r²SCAN gives the LiFeAl₂O₆(010) surface (space group C2/m) (8.4 Å thick) (remark: not the ground state) a net magnetic moment of 0.30 μB per atom. r²SCAN predicts that the UCuGa(101̄0) surface (space group P6₃/mmc) (7.9 Å thick) has a net magnetic moment of 0.85 μB per atom. r²SCAN gives the FeRh₃Al₂(101) surface (space group P4/mmm) (8.4 Å thick) a net magnetic moment of 0.74 μB per atom. optB88-vdW predicts that the YMnPdSi₂(100) surface (space group I4̄m2) (6.0 Å thick) has a net magnetic moment of 0.66 μB per atom.